Relaxed structures from a DFT study of an adlayer of SiF on Si/Ti-terminated Ti5Si3(0001)

They can include metastable forms and reference structures, such as a clean host or a free molecule. Learned potentials proposed many of the starting structures, and made any amorphous part.

A slab (FSi37Ti54, net moment 1.6 μB), relaxed in rev-vdW-DF2 with the first 48 atoms held:
92
Lattice="12.894 0 0 -6.447 11.1665 0 0 0 25" pbc="T T F"
Si 6.447 0.807 6
Si 2.525 1.458 6
Si 10.369 1.458 6
Ti 0 1.858 6
Ti 4.838 2.793 6
Ti 8.056 2.793 6
Si 0 4.529 6
Si 3.922 5.18 6
Si 8.972 5.18 6
Ti 6.447 5.58 6
Ti -1.609 6.515 6
Ti 1.609 6.515 6
Si 6.447 8.251 6
Si -2.525 8.902 6
Si 2.525 8.902 6
Ti 0 9.303 6
Ti -4.838 10.237 6
Ti 4.838 10.237 6
Ti 4.298 0 7.276
Ti 8.596 0 7.276
Ti -2.149 3.722 7.276
Ti 2.149 3.722 7.276
Ti -4.298 7.444 7.276
Ti 4.298 7.444 7.276
Ti 1.609 0.929 8.552
Ti 11.285 0.929 8.552
Ti 6.447 1.864 8.552
Si 3.922 2.264 8.552
Si 8.972 2.264 8.552
Si 0 2.915 8.552
Ti 4.838 4.651 8.552
Ti 8.056 4.651 8.552
Ti 0 5.586 8.552
Si -2.525 5.987 8.552
Si 2.525 5.987 8.552
Si 6.447 6.637 8.552
Ti -1.609 8.373 8.552
Ti 1.609 8.373 8.552
Ti 6.447 9.308 8.552
Si -3.922 9.709 8.552
Si 3.922 9.709 8.552
Si 0 10.36 8.552
Ti 4.298 0 9.829
Ti 8.596 0 9.829
Ti -2.149 3.722 9.829
Ti 2.149 3.722 9.829
Ti -4.298 7.444 9.829
Ti 4.298 7.444 9.829
Ti -1.575 6.532 11.042
Ti 1.575 6.531 11.042
Ti 0 9.272 11.019
Si 6.447 0.762 11.116
Si 2.547 1.47 11.077
Si 10.346 1.471 11.077
Ti 0 1.814 11.071
Ti 4.863 2.809 11.09
Ti 8.031 2.809 11.089
Si 0 4.487 11.133
Si 3.88 5.206 11.122
Si 9.014 5.206 11.122
Ti 6.447 5.547 11.085
Si 6.447 8.225 11.081
Si -2.555 8.918 11.111
Si 2.554 8.917 11.11
Ti -4.865 10.254 11.08
Ti 4.864 10.253 11.082
Ti 4.265 0.026 12.534
Ti 8.63 0.023 12.534
Ti 2.155 3.685 12.54
Ti 10.739 3.686 12.54
Ti 4.329 7.469 12.535
Ti 8.564 7.468 12.535
Ti 1.639 0.937 13.471
Ti 11.256 0.937 13.47
Ti 6.447 1.861 13.476
Ti 8.055 4.649 13.481
Ti 4.839 4.65 13.482
Ti -1.577 8.356 13.515
Ti 1.577 8.355 13.515
Ti 6.447 9.285 13.473
Ti 0 5.554 13.595
Si -2.553 5.986 13.572
Si 2.553 5.985 13.572
Si 0 10.368 13.555
Si 3.965 2.288 13.714
Si 8.929 2.287 13.711
Si 0 2.849 13.656
Si 6.447 6.594 13.7
Si -3.954 9.728 13.681
Si 3.955 9.729 13.684
Si 0.001 7.467 15.292
F -0.004 5.732 15.679

A slab (FSi37Ti54, net moment 2.9 μB), relaxed in rev-vdW-DF2 with the first 48 atoms held:
92
Lattice="12.894 0 0 -6.447 11.1665 0 0 0 25" pbc="T T F"
Si 6.447 0.807 6
Si 2.525 1.458 6
Si 10.369 1.458 6
Ti 0 1.858 6
Ti 4.838 2.793 6
Ti 8.056 2.793 6
Si 0 4.529 6
Si 3.922 5.18 6
Si 8.972 5.18 6
Ti 6.447 5.58 6
Ti -1.609 6.515 6
Ti 1.609 6.515 6
Si 6.447 8.251 6
Si -2.525 8.902 6
Si 2.525 8.902 6
Ti 0 9.303 6
Ti -4.838 10.237 6
Ti 4.838 10.237 6
Ti 4.298 0 7.276
Ti 8.596 0 7.276
Ti -2.149 3.722 7.276
Ti 2.149 3.722 7.276
Ti -4.298 7.444 7.276
Ti 4.298 7.444 7.276
Ti 1.609 0.929 8.552
Ti 11.285 0.929 8.552
Ti 6.447 1.864 8.552
Si 3.922 2.264 8.552
Si 8.972 2.264 8.552
Si 0 2.915 8.552
Ti 4.838 4.651 8.552
Ti 8.056 4.651 8.552
Ti 0 5.586 8.552
Si -2.525 5.987 8.552
Si 2.525 5.987 8.552
Si 6.447 6.637 8.552
Ti -1.609 8.373 8.552
Ti 1.609 8.373 8.552
Ti 6.447 9.308 8.552
Si -3.922 9.709 8.552
Si 3.922 9.709 8.552
Si 0 10.36 8.552
Ti 4.298 0 9.829
Ti 8.596 0 9.829
Ti -2.149 3.722 9.829
Ti 2.149 3.722 9.829
Ti -4.298 7.444 9.829
Ti 4.298 7.444 9.829
Ti -1.589 6.53 11.03
Ti -0.004 9.278 11.03
Si 6.452 0.768 11.118
Si 2.559 1.484 11.107
Si 10.366 1.46 11.059
Ti 0.012 1.829 11.073
Ti 4.877 2.81 11.085
Ti 8.042 2.802 11.08
Si -0.006 4.495 11.079
Si 3.893 5.196 11.091
Si 9.008 5.195 11.118
Ti 6.452 5.538 11.085
Ti 1.56 6.544 11.148
Si 6.441 8.208 11.107
Si -2.554 8.919 11.144
Si 2.551 8.924 11.078
Ti 4.87 10.242 11.073
Ti -4.865 10.254 11.082
Ti 4.288 0.022 12.539
Ti 8.655 0.057 12.523
Ti 10.725 3.643 12.522
Ti 8.572 7.441 12.539
Ti 2.159 3.777 12.552
Ti 4.255 7.408 12.552
Ti 1.651 0.892 13.48
Ti 11.29 0.926 13.461
Ti 6.441 1.89 13.474
Ti 8.031 4.644 13.473
Ti 4.791 4.678 13.486
Ti -0.102 5.424 13.488
Ti -1.389 8.246 13.49
Ti 1.698 8.543 13.487
Ti 6.5 9.29 13.481
Si -2.561 5.952 13.575
Si 0.012 10.409 13.575
Si 3.943 2.296 13.675
Si 8.921 2.294 13.734
Si 0.021 2.82 13.653
Si 6.43 6.603 13.675
Si -3.884 9.687 13.661
Si 4.015 9.738 13.653
Si 2.396 6.061 13.821
Si 0.561 7.121 15.141
F 0.554 7.129 16.766

A slab (F6Si42Ti54, net moment 2.3 μB), relaxed in rev-vdW-DF2 with the first 48 atoms held:
102
Lattice="12.894 0 0 -6.447 11.1665 0 0 0 25" pbc="T T F"
Si 6.447 0.807 6
Si 2.525 1.458 6
Si 10.369 1.458 6
Ti 0 1.858 6
Ti 4.838 2.793 6
Ti 8.056 2.793 6
Si 0 4.529 6
Si 3.922 5.18 6
Si 8.972 5.18 6
Ti 6.447 5.58 6
Ti -1.609 6.515 6
Ti 1.609 6.515 6
Si 6.447 8.251 6
Si -2.525 8.902 6
Si 2.525 8.902 6
Ti 0 9.303 6
Ti -4.838 10.237 6
Ti 4.838 10.237 6
Ti 4.298 0 7.276
Ti 8.596 0 7.276
Ti -2.149 3.722 7.276
Ti 2.149 3.722 7.276
Ti -4.298 7.444 7.276
Ti 4.298 7.444 7.276
Ti 1.609 0.929 8.552
Ti 11.285 0.929 8.552
Ti 6.447 1.864 8.552
Si 3.922 2.264 8.552
Si 8.972 2.264 8.552
Si 0 2.915 8.552
Ti 4.838 4.651 8.552
Ti 8.056 4.651 8.552
Ti 0 5.586 8.552
Si -2.525 5.987 8.552
Si 2.525 5.987 8.552
Si 6.447 6.637 8.552
Ti -1.609 8.373 8.552
Ti 1.609 8.373 8.552
Ti 6.447 9.308 8.552
Si -3.922 9.709 8.552
Si 3.922 9.709 8.552
Si 0 10.36 8.552
Ti 4.298 0 9.829
Ti 8.596 0 9.829
Ti -2.149 3.722 9.829
Ti 2.149 3.722 9.829
Ti -4.298 7.444 9.829
Ti 4.298 7.444 9.829
Si 6.447 0.781 11.082
Si 2.546 1.47 11.1
Si 10.347 1.47 11.1
Ti 0 1.839 11.08
Ti 4.859 2.805 11.073
Ti 8.035 2.805 11.073
Si 0 4.504 11.096
Si 3.898 5.194 11.083
Si 8.994 5.193 11.082
Ti 6.447 5.555 11.072
Ti -1.586 6.529 11.079
Ti 1.585 6.529 11.078
Si 6.447 8.225 11.101
Si -2.547 8.915 11.096
Si 2.546 8.915 11.096
Ti 0 9.275 11.078
Ti -4.854 10.246 11.081
Ti 4.854 10.247 11.081
Ti -2.148 3.744 12.525
Ti 2.147 3.744 12.524
Ti -4.277 7.434 12.524
Ti 4.278 7.435 12.525
Ti -2.13 11.155 12.525
Ti 2.13 11.154 12.525
Ti 1.576 0.91 13.477
Ti 11.317 0.91 13.479
Ti 6.447 1.875 13.479
Ti 4.848 4.645 13.478
Ti 8.046 4.646 13.478
Ti 0 5.624 13.453
Ti -1.575 8.353 13.452
Ti 1.575 8.354 13.453
Ti 6.446 9.347 13.478
Si 3.905 2.254 13.612
Si 8.99 2.254 13.613
Si 0 2.94 13.629
Si 6.447 6.659 13.611
Si -3.899 9.696 13.628
Si 3.899 9.696 13.63
Si -2.496 6.003 13.686
Si 2.496 6.003 13.684
Si 0 10.326 13.686
Si 0 1.358 15.542
Si 5.271 3.044 15.527
Si 7.624 3.044 15.527
Si 6.447 5.081 15.526
Si -5.271 10.487 15.541
Si 5.27 10.488 15.543
F -0.001 2.348 16.818
F 4.416 2.551 16.806
F 8.478 2.55 16.807
F 6.448 6.069 16.805
F -4.413 9.991 16.816
F 4.411 9.99 16.817

A slab (F6Si42Ti54, net moment 1.2 μB), relaxed in rev-vdW-DF2 with the first 48 atoms held:
102
Lattice="12.894 0 0 -6.447 11.1665 0 0 0 25" pbc="T T F"
Si 6.447 0.807 6
Si 2.525 1.458 6
Si 10.369 1.458 6
Ti 0 1.858 6
Ti 4.838 2.793 6
Ti 8.056 2.793 6
Si 0 4.529 6
Si 3.922 5.18 6
Si 8.972 5.18 6
Ti 6.447 5.58 6
Ti -1.609 6.515 6
Ti 1.609 6.515 6
Si 6.447 8.251 6
Si -2.525 8.902 6
Si 2.525 8.902 6
Ti 0 9.303 6
Ti -4.838 10.237 6
Ti 4.838 10.237 6
Ti 4.298 0 7.276
Ti 8.596 0 7.276
Ti -2.149 3.722 7.276
Ti 2.149 3.722 7.276
Ti -4.298 7.444 7.276
Ti 4.298 7.444 7.276
Ti 1.609 0.929 8.552
Ti 11.285 0.929 8.552
Ti 6.447 1.864 8.552
Si 3.922 2.264 8.552
Si 8.972 2.264 8.552
Si 0 2.915 8.552
Ti 4.838 4.651 8.552
Ti 8.056 4.651 8.552
Ti 0 5.586 8.552
Si -2.525 5.987 8.552
Si 2.525 5.987 8.552
Si 6.447 6.637 8.552
Ti -1.609 8.373 8.552
Ti 1.609 8.373 8.552
Ti 6.447 9.308 8.552
Si -3.922 9.709 8.552
Si 3.922 9.709 8.552
Si 0 10.36 8.552
Ti 4.298 0 9.829
Ti 8.596 0 9.829
Ti -2.149 3.722 9.829
Ti 2.149 3.722 9.829
Ti -4.298 7.444 9.829
Ti 4.298 7.444 9.829
Si 2.531 1.461 11.047
Ti -0.01 1.834 11.049
Ti 1.592 6.516 11.036
Ti -0.008 9.287 11.037
Ti -4.864 10.24 11.048
Si 6.436 0.781 11.093
Si 10.342 1.482 11.14
Ti 4.846 2.798 11.065
Ti 8.025 2.807 11.078
Si 0.001 4.494 11.082
Si 3.894 5.184 11.093
Si 8.994 5.193 11.089
Ti 6.443 5.546 11.079
Ti -1.563 6.542 11.143
Si 6.455 8.215 11.138
Si -2.555 8.921 11.082
Si 2.526 8.902 11.12
Ti 4.855 10.248 11.094
Ti 4.261 0.022 12.508
Ti 8.548 0.03 12.506
Ti 2.15 3.679 12.507
Ti 4.302 7.387 12.507
Ti -2.147 3.792 12.559
Ti -4.237 7.412 12.56
Ti 1.53 0.887 13.358
Ti 6.445 1.901 13.475
Ti 4.871 4.63 13.474
Ti 8.065 4.656 13.514
Ti 0.093 5.458 13.473
Ti 1.354 8.224 13.483
Ti -1.677 8.52 13.475
Si 3.812 9.643 13.513
Ti 11.278 0.912 13.581
Si 3.903 2.254 13.639
Si 8.997 2.268 13.623
Si -0.002 2.871 13.646
Si 2.548 5.954 13.618
Si 6.463 6.655 13.624
Ti 6.425 9.309 13.576
Si -3.965 9.731 13.647
Si -0.016 10.394 13.62
Si -2.407 6.055 13.837
Si -0.58 7.111 15.165
Si 0.181 0.076 15.362
Si 5.263 3.039 15.542
Si 7.614 3.037 15.542
Si 6.439 5.075 15.542
Si 4.708 10.196 15.543
F 1.012 0.559 16.663
F 4.415 2.549 16.825
F 8.466 2.528 16.817
F 6.425 6.066 16.818
F -0.573 7.111 16.78
F 3.875 9.696 16.828

A slab (F8Si44Ti54, net moment 1.2 μB), relaxed in rev-vdW-DF2 with the first 48 atoms held:
106
Lattice="12.894 0 0 -6.447 11.1665 0 0 0 25" pbc="T T F"
Si 6.447 0.807 6
Si 2.525 1.458 6
Si 10.369 1.458 6
Ti 0 1.858 6
Ti 4.838 2.793 6
Ti 8.056 2.793 6
Si 0 4.529 6
Si 3.922 5.18 6
Si 8.972 5.18 6
Ti 6.447 5.58 6
Ti -1.609 6.515 6
Ti 1.609 6.515 6
Si 6.447 8.251 6
Si -2.525 8.902 6
Si 2.525 8.902 6
Ti 0 9.303 6
Ti -4.838 10.237 6
Ti 4.838 10.237 6
Ti 4.298 0 7.276
Ti 8.596 0 7.276
Ti -2.149 3.722 7.276
Ti 2.149 3.722 7.276
Ti -4.298 7.444 7.276
Ti 4.298 7.444 7.276
Ti 1.609 0.929 8.552
Ti 11.285 0.929 8.552
Ti 6.447 1.864 8.552
Si 3.922 2.264 8.552
Si 8.972 2.264 8.552
Si 0 2.915 8.552
Ti 4.838 4.651 8.552
Ti 8.056 4.651 8.552
Ti 0 5.586 8.552
Si -2.525 5.987 8.552
Si 2.525 5.987 8.552
Si 6.447 6.637 8.552
Ti -1.609 8.373 8.552
Ti 1.609 8.373 8.552
Ti 6.447 9.308 8.552
Si -3.922 9.709 8.552
Si 3.922 9.709 8.552
Si 0 10.36 8.552
Ti 4.298 0 9.829
Ti 8.596 0 9.829
Ti -2.149 3.722 9.829
Ti 2.149 3.722 9.829
Ti -4.298 7.444 9.829
Ti 4.298 7.444 9.829
Si 6.445 0.768 11.103
Si 2.544 1.47 11.088
Si 10.346 1.464 11.09
Ti -0.002 1.839 11.079
Ti 4.861 2.806 11.08
Ti 8.034 2.796 11.08
Si 0.003 4.505 11.108
Si 3.888 5.197 11.101
Si 8.977 5.188 11.082
Ti 6.435 5.567 11.075
Ti -1.602 6.515 11.073
Ti 1.586 6.526 11.055
Si 6.445 8.236 11.085
Si -2.548 8.913 11.095
Si 2.544 8.912 11.105
Ti 0.002 9.269 11.062
Ti 4.857 10.249 11.077
Ti -4.858 10.252 11.077
Ti 4.293 0 12.518
Ti 2.154 3.715 12.519
Ti 10.739 3.702 12.493
Ti 4.301 7.452 12.517
Ti 8.568 7.455 12.511
Ti 2.137 11.146 12.532
Ti 1.575 0.918 13.476
Ti 11.321 0.922 13.473
Ti 6.45 1.868 13.493
Ti 4.857 4.64 13.485
Ti 8.015 4.631 13.466
Ti 0.031 5.65 13.517
Ti -1.598 8.368 13.484
Ti 1.634 8.353 13.506
Ti 6.452 9.35 13.474
Si 3.912 2.253 13.633
Si 8.986 2.251 13.622
Si 0.005 2.96 13.627
Si -2.564 5.986 13.592
Si 2.545 5.973 13.607
Si 6.438 6.656 13.631
Si -3.909 9.706 13.627
Si 3.921 9.707 13.627
Si -0.022 10.355 13.63
Si -0.097 7.868 15.346
Si -0.005 1.369 15.536
Si 5.276 3.04 15.543
Si 7.631 3.046 15.536
Si 6.45 5.079 15.54
Si -5.273 10.498 15.541
Si 5.269 10.495 15.542
Si -1.271 5.932 15.647
F 1.442 8.326 15.837
F -0.017 2.367 16.808
F 4.424 2.546 16.824
F 8.491 2.553 16.812
F 6.455 6.069 16.815
F -4.418 10.005 16.819
F 4.414 10.004 16.819
F -2.192 5.543 16.903

A slab (F8Si44Ti54, net moment 1.3 μB), relaxed in rev-vdW-DF2 with the first 48 atoms held:
106
Lattice="12.894 0 0 -6.447 11.1665 0 0 0 25" pbc="T T F"
Si 6.447 0.807 6
Si 2.525 1.458 6
Si 10.369 1.458 6
Ti 0 1.858 6
Ti 4.838 2.793 6
Ti 8.056 2.793 6
Si 0 4.529 6
Si 3.922 5.18 6
Si 8.972 5.18 6
Ti 6.447 5.58 6
Ti -1.609 6.515 6
Ti 1.609 6.515 6
Si 6.447 8.251 6
Si -2.525 8.902 6
Si 2.525 8.902 6
Ti 0 9.303 6
Ti -4.838 10.237 6
Ti 4.838 10.237 6
Ti 4.298 0 7.276
Ti 8.596 0 7.276
Ti -2.149 3.722 7.276
Ti 2.149 3.722 7.276
Ti -4.298 7.444 7.276
Ti 4.298 7.444 7.276
Ti 1.609 0.929 8.552
Ti 11.285 0.929 8.552
Ti 6.447 1.864 8.552
Si 3.922 2.264 8.552
Si 8.972 2.264 8.552
Si 0 2.915 8.552
Ti 4.838 4.651 8.552
Ti 8.056 4.651 8.552
Ti 0 5.586 8.552
Si -2.525 5.987 8.552
Si 2.525 5.987 8.552
Si 6.447 6.637 8.552
Ti -1.609 8.373 8.552
Ti 1.609 8.373 8.552
Ti 6.447 9.308 8.552
Si -3.922 9.709 8.552
Si 3.922 9.709 8.552
Si 0 10.36 8.552
Ti 4.298 0 9.829
Ti 8.596 0 9.829
Ti -2.149 3.722 9.829
Ti 2.149 3.722 9.829
Ti -4.298 7.444 9.829
Ti 4.298 7.444 9.829
Si 6.443 0.777 11.098
Si 2.547 1.47 11.104
Si 10.346 1.461 11.085
Ti -0.001 1.838 11.084
Ti 4.862 2.807 11.077
Ti 8.036 2.796 11.076
Si 0.003 4.507 11.127
Si 3.893 5.192 11.099
Si 8.979 5.186 11.077
Ti 6.438 5.565 11.074
Ti -1.584 6.528 11.078
Ti 1.59 6.525 11.054
Si 6.44 8.235 11.08
Si -2.547 8.915 11.111
Si 2.546 8.913 11.059
Ti -0.004 9.281 11.057
Ti 4.853 10.247 11.07
Ti -4.859 10.251 11.08
Ti 2.148 3.728 12.538
Ti 10.742 3.683 12.494
Ti 4.292 7.437 12.512
Ti 8.557 7.465 12.499
Ti 2.126 11.149 12.52
Ti -2.137 11.154 12.538
Ti 1.554 8.315 13.353
Ti 1.571 0.91 13.487
Ti 11.31 0.902 13.469
Ti 6.446 1.863 13.492
Ti 4.853 4.638 13.484
Ti 7.994 4.614 13.454
Si -2.572 5.97 13.521
Ti -1.61 8.374 13.545
Ti 6.433 9.345 13.469
Si 3.906 2.25 13.624
Si 8.982 2.244 13.623
Si -0.004 2.939 13.639
Ti 0.033 5.619 13.592
Si 6.437 6.651 13.629
Si -3.918 9.701 13.634
Si 3.888 9.687 13.612
Si 2.547 5.99 13.662
Si 0.005 10.342 13.682
Si 0.093 7.754 15.368
Si -0.027 1.346 15.545
Si 5.269 3.036 15.541
Si 7.625 3.04 15.537
Si 6.448 5.074 15.539
Si -5.296 10.476 15.545
Si 5.243 10.473 15.533
Si -1.569 6.297 15.566
F 0.936 8.219 16.667
F -0.04 2.335 16.82
F 4.411 2.541 16.816
F 8.489 2.547 16.806
F -2.482 5.908 16.834
F 6.449 6.069 16.809
F -4.446 9.973 16.82
F 4.387 9.978 16.806

A slab (F8Si44Ti54, net moment 1.3 μB), relaxed in rev-vdW-DF2 with the first 48 atoms held:
106
Lattice="12.894 0 0 -6.447 11.1665 0 0 0 25" pbc="T T F"
Si 6.447 0.807 6
Si 2.525 1.458 6
Si 10.369 1.458 6
Ti 0 1.858 6
Ti 4.838 2.793 6
Ti 8.056 2.793 6
Si 0 4.529 6
Si 3.922 5.18 6
Si 8.972 5.18 6
Ti 6.447 5.58 6
Ti -1.609 6.515 6
Ti 1.609 6.515 6
Si 6.447 8.251 6
Si -2.525 8.902 6
Si 2.525 8.902 6
Ti 0 9.303 6
Ti -4.838 10.237 6
Ti 4.838 10.237 6
Ti 4.298 0 7.276
Ti 8.596 0 7.276
Ti -2.149 3.722 7.276
Ti 2.149 3.722 7.276
Ti -4.298 7.444 7.276
Ti 4.298 7.444 7.276
Ti 1.609 0.929 8.552
Ti 11.285 0.929 8.552
Ti 6.447 1.864 8.552
Si 3.922 2.264 8.552
Si 8.972 2.264 8.552
Si 0 2.915 8.552
Ti 4.838 4.651 8.552
Ti 8.056 4.651 8.552
Ti 0 5.586 8.552
Si -2.525 5.987 8.552
Si 2.525 5.987 8.552
Si 6.447 6.637 8.552
Ti -1.609 8.373 8.552
Ti 1.609 8.373 8.552
Ti 6.447 9.308 8.552
Si -3.922 9.709 8.552
Si 3.922 9.709 8.552
Si 0 10.36 8.552
Ti 4.298 0 9.829
Ti 8.596 0 9.829
Ti -2.149 3.722 9.829
Ti 2.149 3.722 9.829
Ti -4.298 7.444 9.829
Ti 4.298 7.444 9.829
Si 6.443 0.776 11.098
Si 2.547 1.47 11.104
Si 10.346 1.461 11.085
Ti -0.001 1.838 11.084
Ti 4.862 2.806 11.077
Ti 8.036 2.796 11.076
Si 0.003 4.507 11.127
Si 3.893 5.192 11.099
Si 8.979 5.186 11.077
Ti 6.438 5.565 11.074
Ti -1.584 6.528 11.079
Ti 1.59 6.525 11.054
Si 6.44 8.234 11.08
Si -2.547 8.915 11.112
Si 2.546 8.913 11.059
Ti -0.003 9.281 11.057
Ti 4.853 10.247 11.07
Ti -4.86 10.251 11.08
Ti 2.148 3.728 12.538
Ti 10.742 3.684 12.494
Ti 4.291 7.437 12.512
Ti 8.557 7.465 12.499
Ti 2.127 11.15 12.52
Ti -2.139 11.155 12.537
Ti 1.552 8.315 13.353
Ti 1.571 0.911 13.487
Ti 11.311 0.901 13.469
Ti 6.447 1.864 13.492
Ti 4.853 4.638 13.484
Ti 7.994 4.614 13.454
Si -2.572 5.97 13.522
Ti -1.609 8.375 13.546
Ti 6.433 9.345 13.47
Si 3.906 2.25 13.624
Si 8.982 2.244 13.623
Si -0.004 2.939 13.638
Ti 0.034 5.617 13.59
Si 6.436 6.652 13.628
Si -3.918 9.701 13.634
Si 3.888 9.687 13.613
Si 2.547 5.99 13.662
Si 0.005 10.344 13.679
Si 0.092 7.748 15.368
Si -0.026 1.347 15.545
Si 5.269 3.037 15.541
Si 7.625 3.042 15.537
Si 6.448 5.075 15.539
Si -5.296 10.477 15.545
Si 5.243 10.474 15.533
Si -1.57 6.289 15.569
F 0.941 8.21 16.665
F -0.04 2.336 16.819
F 4.411 2.543 16.816
F 8.489 2.547 16.807
F -2.477 5.887 16.836
F 6.448 6.071 16.808
F -4.444 9.973 16.819
F 4.388 9.98 16.807

A slab (F9Si45Ti54, net moment 1.2 μB), relaxed in rev-vdW-DF2 with the first 48 atoms held:
108
Lattice="12.894 0 0 -6.447 11.1665 0 0 0 25" pbc="T T F"
Si 6.447 0.807 6
Si 2.525 1.458 6
Si 10.369 1.458 6
Ti 0 1.858 6
Ti 4.838 2.793 6
Ti 8.056 2.793 6
Si 0 4.529 6
Si 3.922 5.18 6
Si 8.972 5.18 6
Ti 6.447 5.58 6
Ti -1.609 6.515 6
Ti 1.609 6.515 6
Si 6.447 8.251 6
Si -2.525 8.902 6
Si 2.525 8.902 6
Ti 0 9.303 6
Ti -4.838 10.237 6
Ti 4.838 10.237 6
Ti 4.298 0 7.276
Ti 8.596 0 7.276
Ti -2.149 3.722 7.276
Ti 2.149 3.722 7.276
Ti -4.298 7.444 7.276
Ti 4.298 7.444 7.276
Ti 1.609 0.929 8.552
Ti 11.285 0.929 8.552
Ti 6.447 1.864 8.552
Si 3.922 2.264 8.552
Si 8.972 2.264 8.552
Si 0 2.915 8.552
Ti 4.838 4.651 8.552
Ti 8.056 4.651 8.552
Ti 0 5.586 8.552
Si -2.525 5.987 8.552
Si 2.525 5.987 8.552
Si 6.447 6.637 8.552
Ti -1.609 8.373 8.552
Ti 1.609 8.373 8.552
Ti 6.447 9.308 8.552
Si -3.922 9.709 8.552
Si 3.922 9.709 8.552
Si 0 10.36 8.552
Ti 4.298 0 9.829
Ti 8.596 0 9.829
Ti -2.149 3.722 9.829
Ti 2.149 3.722 9.829
Ti -4.298 7.444 9.829
Ti 4.298 7.444 9.829
Ti -1.579 6.533 11.042
Si 6.449 0.775 11.098
Si 2.548 1.471 11.088
Si 10.347 1.46 11.09
Ti 0 1.834 11.088
Ti 4.865 2.809 11.076
Ti 8.042 2.798 11.082
Si 0 4.496 11.084
Si 3.895 5.198 11.097
Si 8.986 5.188 11.086
Ti 6.444 5.567 11.083
Ti 1.586 6.526 11.063
Si 6.438 8.232 11.091
Si -2.554 8.919 11.084
Si 2.541 8.912 11.098
Ti -0.003 9.279 11.064
Ti 4.852 10.246 11.085
Ti -4.859 10.251 11.087
Ti 4.305 0 12.521
Ti 2.154 3.729 12.52
Ti 10.754 3.667 12.506
Ti 4.283 7.443 12.533
Ti 8.553 7.48 12.505
Ti 2.142 11.154 12.533
Ti 1.545 8.337 13.441
Ti 1.585 0.915 13.466
Ti 11.325 0.911 13.482
Ti 6.445 1.874 13.486
Ti 4.846 4.645 13.485
Ti 7.983 4.609 13.466
Ti 0.022 5.612 13.468
Si -2.573 5.959 13.458
Ti -1.576 8.38 13.469
Ti 6.452 9.353 13.483
Si 8.98 2.245 13.636
Si 3.906 2.255 13.619
Si 0.023 2.944 13.644
Si 6.434 6.655 13.635
Si -3.885 9.714 13.645
Si 3.9 9.695 13.642
Si 2.531 5.983 13.658
Si 0 10.367 13.656
Si -0.157 7.353 15.339
Si 0.034 1.369 15.547
Si 5.246 3.029 15.54
Si 7.598 3.03 15.547
Si 6.423 5.066 15.547
Si -1.477 5.25 15.501
Si -2.639 7.262 15.502
Si -5.245 10.512 15.547
Si 5.293 10.502 15.551
F -1.862 4.044 16.489
F -3.876 7.531 16.489
F 0.543 7.757 16.735
F 4.384 2.532 16.811
F 8.43 2.508 16.827
F 6.387 6.047 16.826
F 4.441 10.01 16.829
F 0.185 2.302 16.852
F -4.362 10.176 16.853

A slab (F9Si45Ti54, net moment 1.1 μB), relaxed in rev-vdW-DF2 with the first 48 atoms held:
108
Lattice="12.894 0 0 -6.447 11.1665 0 0 0 25" pbc="T T F"
Si 6.447 0.807 6
Si 2.525 1.458 6
Si 10.369 1.458 6
Ti 0 1.858 6
Ti 4.838 2.793 6
Ti 8.056 2.793 6
Si 0 4.529 6
Si 3.922 5.18 6
Si 8.972 5.18 6
Ti 6.447 5.58 6
Ti -1.609 6.515 6
Ti 1.609 6.515 6
Si 6.447 8.251 6
Si -2.525 8.902 6
Si 2.525 8.902 6
Ti 0 9.303 6
Ti -4.838 10.237 6
Ti 4.838 10.237 6
Ti 4.298 0 7.276
Ti 8.596 0 7.276
Ti -2.149 3.722 7.276
Ti 2.149 3.722 7.276
Ti -4.298 7.444 7.276
Ti 4.298 7.444 7.276
Ti 1.609 0.929 8.552
Ti 11.285 0.929 8.552
Ti 6.447 1.864 8.552
Si 3.922 2.264 8.552
Si 8.972 2.264 8.552
Si 0 2.915 8.552
Ti 4.838 4.651 8.552
Ti 8.056 4.651 8.552
Ti 0 5.586 8.552
Si -2.525 5.987 8.552
Si 2.525 5.987 8.552
Si 6.447 6.637 8.552
Ti -1.609 8.373 8.552
Ti 1.609 8.373 8.552
Ti 6.447 9.308 8.552
Si -3.922 9.709 8.552
Si 3.922 9.709 8.552
Si 0 10.36 8.552
Ti 4.298 0 9.829
Ti 8.596 0 9.829
Ti -2.149 3.722 9.829
Ti 2.149 3.722 9.829
Ti -4.298 7.444 9.829
Ti 4.298 7.444 9.829
Ti 0.003 9.262 11.047
Si 6.446 0.757 11.106
Si 2.544 1.464 11.07
Si 10.349 1.471 11.09
Ti 0.005 1.849 11.092
Ti 4.868 2.802 11.078
Ti 8.03 2.794 11.074
Si 0 4.504 11.112
Si 3.895 5.191 11.093
Si 8.969 5.19 11.069
Ti 6.433 5.56 11.081
Ti -1.615 6.511 11.121
Ti 1.593 6.525 11.062
Si 6.457 8.226 11.088
Si -2.55 8.912 11.078
Si 2.544 8.914 11.135
Ti -4.855 10.247 11.088
Ti 4.859 10.245 11.079
Ti 4.269 0.003 12.507
Ti 2.173 3.687 12.481
Ti 10.707 3.766 12.489
Ti -4.277 7.427 12.54
Ti 4.333 7.453 12.507
Ti 2.151 11.162 12.526
Ti -1.597 8.426 13.45
Ti 1.551 0.917 13.48
Ti 11.319 0.895 13.466
Ti 6.468 1.882 13.479
Ti 4.868 4.63 13.492
Ti 8.041 4.642 13.476
Ti -0.007 5.684 13.491
Si 2.557 6.047 13.534
Ti 6.441 9.327 13.471
Si 3.943 2.242 13.614
Si 9.005 2.257 13.613
Si -0.055 2.941 13.553
Si 6.454 6.648 13.632
Ti 1.541 8.375 13.581
Si -3.925 9.706 13.633
Si 3.896 9.685 13.61
Si -0.028 10.402 13.573
Si -2.522 6 13.771
Si 1.554 4.344 14.854
Si -0.06 1.313 15.534
Si 5.315 3.011 15.547
Si 7.663 3.045 15.534
Si 6.459 5.068 15.542
Si -0.321 7.931 15.492
Si 5.245 10.437 15.532
Si -5.287 10.473 15.544
F 1.344 8.358 15.743
Si -0.826 5.709 15.776
F 2.092 4.04 16.335
F -0.117 2.308 16.806
F 4.503 2.457 16.827
F 8.527 2.553 16.806
F 6.463 6.052 16.824
F 4.387 9.937 16.804
F -4.444 9.986 16.831
F -1.52 4.926 16.986
